Calculated properties

Task: estimate the DD-PBE0 on HSE06 geometries result for a defect pair of a missing O atom and a Sc dopant on a Zr site in monoclinic ZrO2 (charge 0, spin 1/2, on the O site with 3 Zr at a mean 2.09 Å, about C1 symmetry, nucleus: Zr with 6 O at 2.04 to 2.26 Å, 3.45 Å from the atom with the most spin) (remark: not checked against measurements).
Answer: e²qQ/h (⁹¹Zr) -43.4 MHz